Calculated properties

PBEsol run on D019 titanium trialuminide finished: DOS within ~0.4 eV of EF = 0.574 states/eV per atom